Calculated properties

Within r²SCAN, an O atom (bonded to 3 Ga; 1.90 Å from the defect) at interstitial H (charge +1; as a hydroxyl; nearest metals Ga at 2.4 Å, Ga at 2.5 Å, In at 2.7 Å, Ga at 2.8 Å and Ga at 3.0 Å) in amorphous indium-gallium oxide (1:5 In:Ga) (remark: not checked against measurements; a learned potential made the glass; without the cell's charged background, about 0.2 eV higher per unit of positive charge; with the core hole its sign may differ) is found to have an O 1s XPS binding energy shift (initial-state approximation) referenced to the mean of all O sites in the defect-free film of 0.18 eV and an initial-state O 1s core-level binding energy shift relative to the same atom in the defect-free structure of 0.12 eV.

An O atom (bonded to 4 In; to 3 In without the defect; 3.57 Å from the defect) at an O vacancy (charge 0; the missing O was bonded to 3 In and 1 Ga; nearest metals In at 1.9 Å, In at 2.2 Å, In at 2.5 Å, Ga at 3.1 Å and Ga at 3.5 Å) in amorphous indium-gallium oxide (3:1 In:Ga) was studied in r²SCAN (remark: not checked against measurements; a learned potential made the glass; it may ionize in a larger cell; includes a lasting rearrangement of the glass; with the core hole its sign may differ), where its O 1s XPS binding energy shift (initial-state approximation) referenced to the mean of all O sites in the defect-free film equals -0.15 eV and its initial-state O 1s core-level binding energy shift relative to the same atom in the defect-free structure equals -0.03 eV.

An O atom (bonded to 2 In and 1 Ga; 3.55 Å from the defect) at interstitial H (charge +1; as a hydroxyl; nearest metals Zn at 2.4 Å, In at 2.6 Å, In at 2.7 Å, In at 2.8 Å and In at 2.8 Å) in amorphous InGaZnO4 (cooled at 3 K/ps) was studied in r²SCAN (remark: not checked against measurements; a learned potential made the glass; without the cell's charged background, about 0.2 eV higher per unit of positive charge; with the core hole its sign may differ), where its O 1s XPS binding energy shift (initial-state approximation) referenced to the mean of all O sites in the defect-free film equals -0.14 eV and its initial-state O 1s core-level binding energy shift relative to the same atom in the defect-free structure equals 0.02 eV.

Within r²SCAN, an O atom (bonded to 4 In; 2.75 Å from the defect) at interstitial H (charge -1; as H on metal; nearest metals In at 1.8 Å, Zn at 1.9 Å, In at 2.5 Å, In at 2.8 Å and Zn at 2.8 Å) in amorphous In-Zn oxide (In:Zn = 1:1) (remark: not checked against measurements; a learned potential made the glass; usually not the lowest form at this charge; without the cell's charged background, about 0.2 eV higher per unit of positive charge; with the core hole its sign may differ) is found to have an O 1s XPS binding energy shift (initial-state approximation) referenced to the mean of all O sites in the defect-free film of -0.44 eV and an initial-state O 1s core-level binding energy shift relative to the same atom in the defect-free structure of -0.28 eV.

An O atom (bonded to 2 In and 2 Zn; 3.51 Å from the defect) at interstitial H (charge -1; as a hydroxyl; nearest metals Zn at 2.4 Å, Zn at 2.4 Å, In at 2.7 Å, In at 2.7 Å and Ga at 2.7 Å) in amorphous In-Ga-Zn-O (In:Ga:Zn = 5:1:3) was studied in r²SCAN (remark: not checked against measurements; a learned potential made the glass; it may ionize in a larger cell; metals trap two of the electrons, and in HSE06 such forms are almost never as stable as charge +1; without the cell's charged background, about 0.2 eV higher per unit of positive charge; with the core hole its sign may differ), where its O 1s XPS binding energy shift (initial-state approximation) referenced to the mean of all O sites in the defect-free film equals -0.26 eV and its initial-state O 1s core-level binding energy shift relative to the same atom in the defect-free structure equals 0.06 eV.

An O atom (neighbours Ga at 1.87 Å (which has 4 O), Ga at 1.89 Å (5 O), Ga at 1.89 Å (4 O); 3.48 Å from the defect) at an O vacancy holding two H (charge 0; as two H on metals; the missing O was bonded to 3 Ga; nearest metals Ga at 1.6 Å, Ga at 1.8 Å, Ga at 2.7 Å, Ga at 2.8 Å and Ga at 3.4 Å) in Ga$_{2}$O$_{3}$ in the amorphous phase was studied in r²SCAN (remark: not checked against measurements; a learned potential made the glass; with the core hole its sign may differ), where its O 1s XPS binding energy shift (initial-state approximation) referenced to the mean of all O sites in the defect-free film equals 0.91 eV and its initial-state O 1s core-level binding energy shift relative to the same atom in the defect-free structure equals 0.48 eV.

Within r²SCAN, an O atom (bonded to 3 In and 1 Ga; 3.62 Å from the defect) at interstitial H (charge -1; as a hydroxyl; nearest metals In at 2.5 Å, Zn at 2.7 Å, In at 2.7 Å, In at 2.8 Å and Zn at 3.1 Å) in amorphous In-Ga-Zn-O (In:Ga:Zn = 3:1:1) (remark: not checked against measurements; a learned potential made the glass; it may ionize in a larger cell; metals trap two of the electrons, and in HSE06 such forms are almost never as stable as charge +1; without the cell's charged background, about 0.2 eV higher per unit of positive charge; with the core hole its sign may differ) is found to have an O 1s XPS binding energy shift (initial-state approximation) referenced to the mean of all O sites in the defect-free film of 0.12 eV and an initial-state O 1s core-level binding energy shift relative to the same atom in the defect-free structure of 0.26 eV.

An O atom (bonded to 2 In and 1 Ga; 2.66 Å from the defect) at an O vacancy holding two H (charge +2; as one H on metal and a hydroxyl; the missing O was bonded to 2 Ga and 1 Zn; nearest metals Ga at 1.7 Å, Zn at 1.9 Å, Ga at 2.5 Å, Ga at 3.1 Å and In at 3.5 Å) in amorphous In-Ga-Zn-O (In:Ga:Zn = 1:3:2) was studied in r²SCAN (remark: not checked against measurements; a learned potential made the glass; without the cell's charged background, about 0.2 eV higher per unit of positive charge; with the core hole its sign may differ), where its O 1s XPS binding energy shift (initial-state approximation) referenced to the mean of all O sites in the defect-free film equals 0.13 eV and its initial-state O 1s core-level binding energy shift relative to the same atom in the defect-free structure equals -0.07 eV.

Within r²SCAN, an O atom (bonded to 2 Ga and 1 Zn; 2.90 Å from the defect) at an O vacancy holding one H (charge -1; as H on metal; the missing O was bonded to 3 Ga; nearest metals Ga at 1.8 Å, Ga at 2.4 Å, Ga at 2.5 Å, Ga at 2.6 Å and Zn at 3.0 Å) in amorphous Ga-Zn oxide (Ga:Zn = 2:1) (remark: not checked against measurements; a learned potential made the glass; metals trap two of the electrons, and in HSE06 such forms are almost never as stable as charge +1; without the cell's charged background, about 0.2 eV higher per unit of positive charge; with the core hole its sign may differ) is found to have an O 1s XPS binding energy shift (initial-state approximation) referenced to the mean of all O sites in the defect-free film of -0.50 eV and an initial-state O 1s core-level binding energy shift relative to the same atom in the defect-free structure of 0.05 eV.

Within r²SCAN, an O atom (of a hydroxyl; neighbours In at 2.17 Å (which has 5 O), In at 2.23 Å (6 O); H at 0.991 Å; 0.99 Å from the defect) at interstitial H (charge -1; as a hydroxyl; nearest metals In at 2.6 Å, In at 2.8 Å, Ga at 2.9 Å, Ga at 3.0 Å and Ga at 3.4 Å) in amorphous indium-gallium oxide (1:2 In:Ga) (remark: not checked against measurements; a learned potential made the glass; metals trap two of the electrons, and in HSE06 such forms are almost never as stable as charge +1; without the cell's charged background, about 0.2 eV higher per unit of positive charge; with the core hole its sign may differ) is found to have an O 1s XPS binding energy shift (initial-state approximation) referenced to the mean of all O sites in the defect-free film of -0.10 eV and an initial-state O 1s core-level binding energy shift relative to the same atom in the defect-free structure of -0.21 eV.

Within r²SCAN, an O atom (bonded to 4 Zn; 2.58 Å from the defect) at an O vacancy holding two H (charge 0; as two H on metals; the missing O was bonded to 1 In and 3 Zn; nearest metals Zn at 1.9 Å, Zn at 2.1 Å, Zn at 2.3 Å, In at 2.6 Å and Zn at 3.1 Å) in amorphous In-Ga-Zn-O (In:Ga:Zn = 1:1:4) (remark: not checked against measurements; a learned potential made the glass; with the core hole its sign may differ) is found to have an O 1s XPS binding energy shift (initial-state approximation) referenced to the mean of all O sites in the defect-free film of -0.22 eV and an initial-state O 1s core-level binding energy shift relative to the same atom in the defect-free structure of -0.01 eV.

Within r²SCAN, an O atom (neighbours Ga at 1.79 Å (which has 4 O), In at 2.15 Å (6 O), In at 2.16 Å (6 O); 3.67 Å from the defect) at an O vacancy (charge 0; the missing O was bonded to 1 In and 2 Zn; nearest metals In at 1.2 Å, Zn at 2.3 Å, Zn at 2.4 Å, In at 3.0 Å and Zn at 3.1 Å) in amorphous In-Ga-Zn-O (In:Ga:Zn = 2:1:3) (remark: not checked against measurements; a learned potential made the glass; includes a lasting rearrangement of the glass; with the core hole its sign may differ) is found to have an O 1s XPS binding energy shift (initial-state approximation) referenced to the mean of all O sites in the defect-free film of -0.13 eV and an initial-state O 1s core-level binding energy shift relative to the same atom in the defect-free structure of -0.61 eV.

Within r²SCAN, an O atom (bonded to 2 In and 1 Ga; 3.68 Å from the defect) at an O vacancy holding two H (charge +2; as one H on metal and a hydroxyl; the missing O was bonded to 1 In and 2 Ga; nearest metals In at 2.0 Å, Ga at 2.2 Å, Ga at 2.2 Å, Ga at 3.2 Å and In at 3.3 Å) in amorphous In-Ga oxide (In:Ga = 1:1) (remark: not checked against measurements; a learned potential made the glass; the structure isn't a minimum in HSE06; without the cell's charged background, about 0.2 eV higher per unit of positive charge; with the core hole its sign may differ) is found to have an O 1s XPS binding energy shift (initial-state approximation) referenced to the mean of all O sites in the defect-free film of -0.30 eV and an initial-state O 1s core-level binding energy shift relative to the same atom in the defect-free structure of -0.15 eV.

Within r²SCAN, an O atom (bonded to 2 In, 1 Ga and 1 Zn; 3.39 Å from the defect) at an O vacancy holding one H (charge -1; as H on metal; the missing O was bonded to 1 In, 1 Ga and 2 Zn; nearest metals Ga at 1.5 Å, In at 1.9 Å, Zn at 2.2 Å, In at 3.0 Å and In at 3.6 Å) in amorphous In-Ga-Zn-O (In:Ga:Zn = 2:1:2) (remark: not checked against measurements; a learned potential made the glass; metals trap two of the electrons, and in HSE06 such forms are almost never as stable as charge +1; without the cell's charged background, about 0.2 eV higher per unit of positive charge; with the core hole its sign may differ) is found to have an O 1s XPS binding energy shift (initial-state approximation) referenced to the mean of all O sites in the defect-free film of 0.24 eV and an initial-state O 1s core-level binding energy shift relative to the same atom in the defect-free structure of 0.29 eV.

An O atom (bonded to 1 Ga and 3 Zn; 1.96 Å from the defect) at an O vacancy (charge +2; the missing O was bonded to 1 Ga and 3 Zn; nearest metals Ga at 2.1 Å, Zn at 2.2 Å, Zn at 2.2 Å, Zn at 2.2 Å and Ga at 3.0 Å) in amorphous Ga-Zn oxide (Ga:Zn = 1:1) was studied in r²SCAN (remark: not checked against measurements; a learned potential made the glass; includes a lasting rearrangement of the glass; without the cell's charged background, about 0.2 eV higher per unit of positive charge; with the core hole its sign may differ), where its O 1s XPS binding energy shift (initial-state approximation) referenced to the mean of all O sites in the defect-free film equals 0.06 eV and its initial-state O 1s core-level binding energy shift relative to the same atom in the defect-free structure equals 0.34 eV.

Within r²SCAN, an O atom (bonded to 1 In and 2 Ga; to 2 In and 2 Ga without the defect; 1.64 Å from the defect) at interstitial H (charge -1; as a hydroxyl; nearest metals Zn at 2.4 Å, Ga at 2.5 Å, In at 2.5 Å, In at 3.0 Å and Ga at 3.2 Å) in amorphous In-Ga-Zn-O (In:Ga:Zn = 2:2:1) (remark: not checked against measurements; a learned potential made the glass; it may ionize in a larger cell; metals trap two of the electrons, and in HSE06 such forms are almost never as stable as charge +1; without the cell's charged background, about 0.2 eV higher per unit of positive charge; with the core hole its sign may differ) is found to have an O 1s XPS binding energy shift (initial-state approximation) referenced to the mean of all O sites in the defect-free film of -0.04 eV and an initial-state O 1s core-level binding energy shift relative to the same atom in the defect-free structure of -0.60 eV.

Within r²SCAN, an O atom (bonded to 4 Ga; 2.98 Å from the defect) at an O vacancy holding one H (charge -1; as H on metal; the missing O was bonded to 2 Ga and 1 Zn; nearest metals Ga at 1.2 Å, Ga at 1.8 Å, Zn at 2.5 Å, Ga at 3.3 Å and Ga at 3.3 Å) in amorphous Ga-Zn oxide (Ga:Zn = 5:1) (remark: not checked against measurements; a learned potential made the glass; metals trap two of the electrons, and in HSE06 such forms are almost never as stable as charge +1; without the cell's charged background, about 0.2 eV higher per unit of positive charge; with the core hole its sign may differ) is found to have an O 1s XPS binding energy shift (initial-state approximation) referenced to the mean of all O sites in the defect-free film of -0.17 eV and an initial-state O 1s core-level binding energy shift relative to the same atom in the defect-free structure of -0.43 eV.

An O atom (of a hydroxyl; neighbours Ga at 1.88 Å (which has 5 O), In at 2.21 Å (6 O); H at 0.971 Å; 0.97 Å from the defect) at interstitial H (charge +1; as a hydroxyl; nearest metals Ga at 2.4 Å, In at 2.4 Å, Zn at 2.5 Å, Ga at 2.6 Å and Ga at 2.9 Å) in amorphous In-Ga-Zn-O (In:Ga:Zn = 2:3:1) was studied in r²SCAN (remark: not checked against measurements; a learned potential made the glass; without the cell's charged background, about 0.2 eV higher per unit of positive charge; with the core hole its sign may differ), where its O 1s XPS binding energy shift (initial-state approximation) referenced to the mean of all O sites in the defect-free film equals 0.99 eV and its initial-state O 1s core-level binding energy shift relative to the same atom in the defect-free structure equals 2.02 eV.

An O atom (bonded to 2 In and 1 Ga; 3.30 Å from the defect) at an O vacancy (charge +2; the missing O was bonded to 3 In and 1 Zn; nearest metals Zn at 2.1 Å, In at 2.2 Å, In at 2.8 Å, In at 2.9 Å and Ga at 3.1 Å) in amorphous In-Ga-Zn oxide (In:Ga:Zn = 2:1:1) was studied in r²SCAN (remark: not checked against measurements; a learned potential made the glass; includes a lasting rearrangement of the glass; without the cell's charged background, about 0.2 eV higher per unit of positive charge; with the core hole its sign may differ), where its O 1s XPS binding energy shift (initial-state approximation) referenced to the mean of all O sites in the defect-free film equals 0.33 eV and its initial-state O 1s core-level binding energy shift relative to the same atom in the defect-free structure equals 0.03 eV.

An O atom (bonded to 3 In and 1 Zn; 2.14 Å from the defect) at an O vacancy (charge +2; the missing O was bonded to 3 In and 1 Zn; nearest metals In at 2.1 Å, In at 2.2 Å, Zn at 2.4 Å, In at 2.8 Å and Zn at 3.5 Å) in amorphous In-Ga-Zn-O (In:Ga:Zn = 1:1:2) was studied in r²SCAN (remark: not checked against measurements; a learned potential made the glass; includes a lasting rearrangement of the glass; without the cell's charged background, about 0.2 eV higher per unit of positive charge; with the core hole its sign may differ), where its O 1s XPS binding energy shift (initial-state approximation) referenced to the mean of all O sites in the defect-free film equals 0.39 eV and its initial-state O 1s core-level binding energy shift relative to the same atom in the defect-free structure equals 0.07 eV.

Within r²SCAN, an O atom (bonded to 2 In, 1 Ga and 1 Zn; 2.75 Å from the defect) at interstitial H (charge +1; as a hydroxyl; nearest metals Ga at 2.7 Å, In at 2.8 Å, In at 2.8 Å, In at 2.8 Å and Zn at 2.9 Å) in amorphous In-Ga-Zn-O (In:Ga:Zn = 3:1:2) (remark: not checked against measurements; a learned potential made the glass; includes a lasting rearrangement of the glass; without the cell's charged background, about 0.2 eV higher per unit of positive charge; with the core hole its sign may differ) is found to have an O 1s XPS binding energy shift (initial-state approximation) referenced to the mean of all O sites in the defect-free film of 0.58 eV and an initial-state O 1s core-level binding energy shift relative to the same atom in the defect-free structure of 0.34 eV.

Within r²SCAN, an O atom (bonded to 3 Ga; 3.63 Å from the defect) at interstitial H (charge -1; as a hydroxyl; nearest metals Ga at 2.4 Å, Ga at 2.5 Å, In at 2.6 Å, Ga at 2.7 Å and In at 2.9 Å) in amorphous In-Ga-Zn-O (In:Ga:Zn = 1:4:1) (remark: not checked against measurements; a learned potential made the glass; metals trap two of the electrons, and in HSE06 such forms are almost never as stable as charge +1; includes a lasting rearrangement of the glass; without the cell's charged background, about 0.2 eV higher per unit of positive charge; with the core hole its sign may differ) is found to have an O 1s XPS binding energy shift (initial-state approximation) referenced to the mean of all O sites in the defect-free film of 0.01 eV and an initial-state O 1s core-level binding energy shift relative to the same atom in the defect-free structure of -0.45 eV.

An O atom (bonded to 2 In and 1 Ga; 3.03 Å from the defect) at interstitial H (charge -1; as H on metal; nearest metals In at 1.9 Å, In at 2.0 Å, Ga at 2.8 Å, Ga at 3.0 Å and In at 3.1 Å) in amorphous In-Ga-Zn oxide (In:Ga:Zn = 10:1:1) was studied in r²SCAN (remark: not checked against measurements; a learned potential made the glass; usually not the lowest form at this charge; without the cell's charged background, about 0.2 eV higher per unit of positive charge; with the core hole its sign may differ), where its O 1s XPS binding energy shift (initial-state approximation) referenced to the mean of all O sites in the defect-free film equals -0.14 eV and its initial-state O 1s core-level binding energy shift relative to the same atom in the defect-free structure equals 0.00 eV.

An O atom (neighbours Ga at 1.84 Å (which has 4 O), In at 2.08 Å (5 O), In at 2.14 Å (5 O), Zn at 2.32 Å (5 O); 2.85 Å from the defect) at an O vacancy holding two H (charge 0; as two H on metals; the missing O was bonded to 2 In, 1 Ga and 1 Zn; nearest metals Ga at 2.0 Å, In at 2.4 Å, Zn at 2.4 Å, In at 2.5 Å and In at 3.2 Å) in amorphous In-Ga-Zn-O (In:Ga:Zn = 4:1:1) was studied in r²SCAN (remark: not checked against measurements; a learned potential made the glass; with the core hole its sign may differ), where its O 1s XPS binding energy shift (initial-state approximation) referenced to the mean of all O sites in the defect-free film equals 0.66 eV and its initial-state O 1s core-level binding energy shift relative to the same atom in the defect-free structure equals 0.54 eV.